## MoSb2O8 [P21, No. 4]
r2SCANh results
calculated smallest direct gap: 2.66 eV
density ρ: 6.00 g/cm^3
signed distance to the hull of all other phases (positive above): 42 meV atom⁻¹

## Al3YTe6 [P-31c, No. 163]
hybrid DFT (HSE06) results
calculated smallest direct gap: 2.41 eV
calculated band gap with SOC: 2.16 eV

## OsMg19S20 [R-3m, No. 166]
hybrid DFT (HSE06) results
calculated smallest direct gap: 1.86 eV
calculated band gap with SOC: 1.62 eV

## WKS3 [P-1, No. 2], spin-paired calculation
r2SCAN+rVV10 results
calculated smallest direct gap: 1.73 eV

## BiCa2Cs2Sb [Pmma, No. 51]
hybrid DFT (HSE06) results
calculated smallest direct gap: 2.11 eV
calculated band gap with SOC: 1.63 eV

## AgCaSF [Ibam, No. 72]
hybrid DFT (HSE06) results
calculated smallest direct gap: 3.14 eV
calculated band gap with SOC: 3.08 eV

## InAgGeS4 [I-4, No. 82]
hybrid DFT (HSE06) results
calculated smallest direct gap: 2.84 eV

## zinc metagermanate [Pnma, No. 62]
DFT (r2SCAN) results
calculated smallest direct gap: 2.76 eV